DFT results

* free-standing (-111) slab of monoclinic (P21/c) HfO<sub>2</sub> with 5 cation layers, bare slab subjected to a biaxial strain of -3%: LDA on r2SCAN+rVV10 geometries (remark: not checked against measurements) surface energy (mean of both faces, relative to the equally strained crystal) 1.32 J/m², energy relative to the bulk monoclinic (P21/c) phase without strain 384.5 meV per cation, energy of the equally strained crystal that it was cut from relative to the bulk monoclinic (P21/c) phase without strain 47.2 meV per cation, magnitude of the difference between its faces' vacuum levels 0.00 eV
* isolated slab with 6 metal-atom layers built from bulk P42/nmc ZrO<sub>2</sub> in the (110) orientation, top and bottom surfaces each with 2 NH<sub>3</sub> added per 26 Å², Miller indices of the 3.6 × 3.6 × 5.2 Å cell: r2SCAN on r2SCAN+rVV10 geometries (remark: not checked against measurements; it may have no barrier to the lower form; only metastable) surface energy (mean of both faces, relative to the crystal and free NH3 at 0 K) 0.89 J/m², energy relative to the bulk monoclinic (P21/c) phase and free NH3 at 0 K 325.5 meV per cation, energy change from the bare film (per NH3 taken up, negative if favorable) -0.810 eV